At the r²SCAN-D4/SMD//B3LYP-D4 level, the HF2⁻-induced splitting of the Ge–O bond in a water-solvated germanium silicate cluster (GeF3-OSi(OH)3) (3 additional explicit H₂O, etchant at 1 mol L⁻¹, associative reaction path) (remark: this method missed its lab check) shows a Gibbs energy of activation at 25 °C taken as the largest increase from the reactants or any preceding minimum of 40.0 kJ/mol and a lg(k/s⁻¹) per bond from Eyring theory at 25 °C and c(etchant) = 1 mol/L of 5.8.

At the LC-ωPBE-D3(BJ)/SMD//B3LYP-D4 level, the breaking of the In-P bond in a cluster model of InP, In(OH)2(H2O)-PH2, on reaction with OH⁻ in the aqueous phase (without additional explicit water molecules, etchant 1 mol L⁻¹, hydrolysis route) (remark: this method missed its lab check; the metal has fewer neighbors than in many solids, so may react far more easily than its film; the metal may hold too few waters; with so few waters the barrier may be far off; ωB97M-V's barriers on metals are below measured ones) shows a Gibbs energy of activation at 25 °C taken as the largest increase from the reactants or any preceding minimum of 105.7 kJ/mol and a lg(k/s⁻¹) per bond from Eyring theory at 25 °C and c(etchant) = 1 mol/L of -5.7.

At the LC-ωPBE-D3(BJ)/SMD//B3LYP-D4 level, the aqueous cleavage of the Si-Ge bond of Si(GeH3)(OH)2-GeH3 (a cluster model of SiGe) by OH⁻ (4 further explicit waters, etchant at 1 mol/L, associative path) (remark: this method missed its lab check; ωB97M-V's barriers for Ge and SiGe are far above those from measured etch rates) shows a Gibbs energy of activation at 25 °C taken as the largest increase from the reactants or any preceding minimum of 61.2 kJ/mol and a lg(k/s⁻¹) per bond from Eyring theory at 25 °C and c(etchant) = 1 mol/L of 2.1.

At the ωB97M-V/C-PCM//B3LYP-D4 level, the breaking of the In-O bond in [In(OH)3-OSi(OH)3]⁻ (a model cluster for indium silicate) by HCl in aqueous solution (3 additional explicit water molecules, 1 M pre-associated etchant, alternative to the lowest pathway found, incoming group binds to the metal first) (remark: this method missed its lab check; the metal has fewer neighbors than in many solids, so may react far more easily than its film; the metal may hold too few waters; ωB97M-V's barriers on metals are below measured ones; forms with a further bridge, which can be much lower, were left out) shows a Gibbs energy of activation at 25 °C taken as the largest increase from the reactants or any preceding minimum of 34.5 kJ/mol.

At the ωB97M-V/C-PCM//B3LYP-D4 level, the aqueous cleavage of the Si-Sb bond of SiH2(OH)-SbH2 (a cluster model of antimony-doped silicon) by acid hydrolysis with H3O⁺ (3 additional explicit H₂O, etchant at 1 mol L⁻¹, associative reaction path) (remark: this method missed its lab check; probably too high, as the hydronium must stay beside the bond) shows a Gibbs energy of activation at 25 °C taken as the largest increase from the reactants or any preceding minimum of 125.9 kJ/mol and a lg(k/s⁻¹) per bond from Eyring theory at 25 °C and c(etchant) = 1 mol/L of -9.3.

According to ωB97M-V/C-PCM//B3LYP-D4, the aqueous cleavage of the Ti-N bond of Ti(OOH)(OH)2-NHTi(OH)3 (a cluster model of titanium nitride in peroxide) by OH⁻ (microsolvated by 3 additional H2O, c(etchant) = 1 mol/L, bond hydrolysis) (remark: this method missed its lab check; the metal has fewer neighbors than in many solids, so may react far more easily than its film; the metal may hold too few waters; ωB97M-V's barriers on metals are below measured ones; forms with a further bridge, which can be much lower, were left out) has a Gibbs energy of activation at 25 °C taken as the largest increase from the reactants or any preceding minimum of 15.1 kJ/mol and a lg(k/s⁻¹) per bond from Eyring theory at 25 °C and c(etchant) = 1 mol/L of 10.2.

At the r²SCAN-D4/SMD//B3LYP-D4 level, the aqueous cleavage of the Si-As bond of SiF3-AsH2 (a cluster model of arsenic-doped silicon) by water (3 further explicit waters, in pure water, associative path) (remark: this method missed its lab check) shows a Gibbs energy of activation at 25 °C taken as the largest increase from the reactants or any preceding minimum of 36.6 kJ/mol and a per-bond log10 TST rate (rate in s⁻¹) in water alone at T = 25 °C of 6.4.

According to r²SCAN-D4/SMD//B3LYP-D4, the Ge(OH)2F-OSiH3 + OH⁻ reaction (aqueous, Ge-O cleavage, SiGe oxide cluster model) (with 3 extra explicit water molecules and 1 M etchant, via an associative route other than the lowest route identified) (remark: this method missed its lab check) has a Gibbs energy of activation at 25 °C taken as the largest increase from the reactants or any preceding minimum of 45.2 kJ/mol.

According to ωB97M-V/SMD//B3LYP-D4, Si-Si oxidation in the Si(SiH3)F2-SiH3 silicon cluster model by H2O2(aq) (explicit solvation by 4 extra waters, 1 molar etchant, oxidation in more than one elementary step) (remark: this method missed its lab check) has a Gibbs energy of activation at 25 °C taken as the largest increase from the reactants or any preceding minimum of 58.9 kJ/mol, a lg(k/s⁻¹) per bond from Eyring theory at 25 °C and c(etchant) = 1 mol/L of 2.5 and a log_10 of the per-bond second-order Eyring rate constant (M⁻¹ s⁻¹) at 25 °C in the dilute limit of 2.5.

According to PBE0-D3(BJ)/SMD//B3LYP-D4, In–N bond cleavage in InCl2(H2O)-NHIn(OH)2(H2O) (a cluster model of InN) by H3PO4 in aqueous solution (microsolvated by 3 extra waters, 1 mol/L etchant, metal binds the entering ligand first) (remark: this method missed its lab check; the metal has fewer neighbors than in many solids, so may react far more easily than its film; the metal may hold too few waters; ωB97M-V's barriers on metals are below measured ones; forms with a further bridge, which can be much lower, were left out) has a Gibbs energy of activation at 25 °C taken as the largest increase from the reactants or any preceding minimum of 68.2 kJ/mol and a lg(k/s⁻¹) per bond from Eyring theory at 25 °C and c(etchant) = 1 mol/L of 0.8.

At the ωB97M-V/SMD//B3LYP-D4 level, the aqueous cleavage of the Si-N bond of the silicon oxynitride cluster model Si(OSiH3)2(NH2)-NHSiH3 by OH⁻ with N(CH3)4⁺ (associative alternative to the most favorable pathway found, 1 M etchant as a preformed complex, 3 added explicit waters) (remark: this method missed its lab check; ωB97M-V's Si-N barriers are far below those from measured etch rates) shows a Gibbs energy of activation at 25 °C taken as the largest increase from the reactants or any preceding minimum of 70.3 kJ/mol.

According to PBE0-D3(BJ)/SMD//B3LYP-D4, the aqueous cleavage of the Si-O bond of Si(OH)-O at a corner of the cube Si8O12, whose other corners bear H (a cluster model of SiO2) by HF (3 additional explicit H₂O, etchant at 1 mol L⁻¹, associative reaction path) (remark: this method missed its lab check) has a Gibbs energy of activation at 25 °C taken as the largest increase from the reactants or any preceding minimum of 64.3 kJ/mol and a lg(k/s⁻¹) per bond from Eyring theory at 25 °C and c(etchant) = 1 mol/L of 1.5.

According to r²SCAN-D4/SMD//B3LYP-D4, Ge-N scission by HCl at an oxidized Ge nitride surface (aqueous, cluster model GeF3-NHGe(OH)3) (associative alternative to the most favorable pathway found, 1 M etchant as a preformed complex, 3 added explicit waters) (remark: this method missed its lab check; rough, as a constrained structure stands in for a saddle) has a Gibbs energy of activation at 25 °C taken as the largest increase from the reactants or any preceding minimum of 47.1 kJ/mol.

At the PBE0-D3(BJ)/SMD//B3LYP-D4 level, the aqueous cleavage of the Ge-Ge bond of GeH3-GeH3 (a cluster model of germanium) by F⁻ with NH4⁺ (3 further explicit waters, etchant at 1 mol/L, its parts already together, direct path with no adduct) (remark: this method missed its lab check; ωB97M-V's barriers for Ge and SiGe are far above those from measured etch rates) shows a Gibbs energy of activation at 25 °C taken as the largest increase from the reactants or any preceding minimum of 151.1 kJ/mol and a log10 of the Eyring rate constant per bond (s⁻¹) at 25 °C and 1 M preassociated etchant of -13.7.

According to r²SCAN-D4/SMD//B3LYP-D4, the aqueous reaction of water with the HfO2 model cluster Hf(OH)F2-OHf(OH)3 that breaks the Hf–O bond (pure-water hydrolysis, 3 explicit water molecules added) (remark: this method missed its lab check; the metal has fewer neighbors than in many solids, so may react far more easily than its film; the metal may hold too few waters; ωB97M-V's barriers on metals are below measured ones; forms with a further bridge, which can be much lower, were left out) has a Gibbs energy of activation at 25 °C taken as the largest increase from the reactants or any preceding minimum of 55.6 kJ/mol and a per-bond log10 TST rate (rate in s⁻¹) in water alone at T = 25 °C of 3.0.

According to LC-ωPBE-D3(BJ)/SMD//B3LYP-D4, the aqueous cleavage of the Si-O bond of Si(OH)3-OSi(NH2)3 (a cluster model of silicon oxynitride) by OH⁻ (3 further explicit waters, etchant at 1 mol/L, associative path) (remark: this method missed its lab check) has a Gibbs energy of activation at 25 °C taken as the largest increase from the reactants or any preceding minimum of 59.2 kJ/mol and a lg(k/s⁻¹) per bond from Eyring theory at 25 °C and c(etchant) = 1 mol/L of 2.4.

At the ωB97M-V/C-PCM//B3LYP-D4 level, the aqueous cleavage of the Hf-O bond of Hf(OSiH3)2(OH)-OSiH3 (a cluster model of a silicate of Hf) by H3PO4 (3 further explicit waters, etchant at 1 mol/L, an alternative to the lowest path found, a path on which the metal first binds the new group) (remark: this method missed its lab check; rough, as a constrained structure stands in for a saddle; the metal has fewer neighbors than in many solids, so may react far more easily than its film; the metal may hold too few waters; ωB97M-V's barriers on metals are below measured ones; forms with a further bridge, which can be much lower, were left out) shows a Gibbs energy of activation at 25 °C taken as the largest increase from the reactants or any preceding minimum of 64.6 kJ/mol.

According to LC-ωPBE-D3(BJ)/SMD//B3LYP-D4, aqueous-phase scission of the silicon–oxygen bond in SiH(GeH3)2-OH (a molecular model for SiGe) by the F⁻ ion (with 3 extra explicit water molecules and 1 M etchant, via an associative route other than the lowest route identified) (remark: this method missed its lab check; rough, as a constrained structure stands in for a saddle) has a Gibbs energy of activation at 25 °C taken as the largest increase from the reactants or any preceding minimum of 97.7 kJ/mol.

At the DLPNO-CCSD(T)/CBS//B3LYP-D4 plus ωB97M-V/SMD solvation level, Si–N bond cleavage by aqueous HF2⁻ in the silicon nitride cluster model Si(OH)3-NH2 (explicit solvation +1 H₂O, etchant 1 mol·L⁻¹, associative alternative to the lowest path located) (remark: this method missed its lab check; with so few waters the barrier may be far off; ωB97M-V's Si-N barriers are far below those from measured etch rates) shows a Gibbs energy of activation at 25 °C taken as the largest increase from the reactants or any preceding minimum of 56.9 kJ/mol.

At the ωB97M-V/SMD//B3LYP-D4 level, the aqueous cleavage of the Sn-O bond of Sn(CH3)2(OH)-OSn(OH)2CH3 (a cluster model of a tin-oxo resist) by HF with H3O⁺ (reactants plus 3 explicit H2O, preformed etchant complex conc. 1 M, incoming group attaches to the metal first) (remark: this method missed its lab check; a lower path may exist; the metal has fewer neighbors than in many solids, so may react far more easily than its film; the metal may hold too few waters; ωB97M-V's barriers on metals are below measured ones; forms with a further bridge, which can be much lower, were left out) shows a Gibbs energy of activation at 25 °C taken as the largest increase from the reactants or any preceding minimum of 31.7 kJ/mol and a log10 of the Eyring rate constant per bond (s⁻¹) at 25 °C and 1 M preassociated etchant of 7.2.

According to ωB97M-V/SMD//B3LYP-D4, aqueous H2O2 oxidation of Si–H in SiH2(SiH3)-H with F⁻ present, a cluster model of Si (microsolvated with 3 more H2O, 1 mol/L etchant, pre-formed etchant complex, alternative route, oxidation in several steps) (remark: this method missed its lab check) has a Gibbs energy of activation at 25 °C taken as the largest increase from the reactants or any preceding minimum of 130.9 kJ/mol.

At the PBE0-D3(BJ)/SMD//B3LYP-D4 level, aqueous Si–O scission in a SiF3-OSi(OH)3 cluster used to model SiO2 (H2O as the attacking species, F⁻ as the assisting anion) (with 3 extra explicit water molecules and 1 M etchant, via an associative route other than the lowest route identified) (remark: this method missed its lab check; the vibrations don't confirm a saddle) shows a Gibbs energy of activation at 25 °C taken as the largest increase from the reactants or any preceding minimum of 48.9 kJ/mol.

At the PBE0-D3(BJ)/SMD//B3LYP-D4 level, the aqueous etch step in which OH⁻ breaks the Si-O bond of the SiH(CH3)2-OSiH3 cluster (a model for a silylated oxide or low-k layer) (3 additional explicit H₂O, etchant at 1 mol L⁻¹, associative reaction path) (remark: this method missed its lab check) shows a Gibbs energy of activation at 25 °C taken as the largest increase from the reactants or any preceding minimum of 60.2 kJ/mol and a lg(k/s⁻¹) per bond from Eyring theory at 25 °C and c(etchant) = 1 mol/L of 2.3.

At the ωB97M-V/C-PCM//B3LYP-D4 level, Si-O bond cleavage in the borosilicate glass cluster model Si(OH)3-OB(OH)2 by two HF molecules in aqueous solution (extra explicit H2O: 3, etchant: 1 mol/L, preassociated, mechanism: associative) (remark: this method missed its lab check) shows a Gibbs energy of activation at 25 °C taken as the largest increase from the reactants or any preceding minimum of 67.2 kJ/mol and a log10 of the Eyring rate constant per bond (s⁻¹) at 25 °C and 1 M preassociated etchant of 1.0.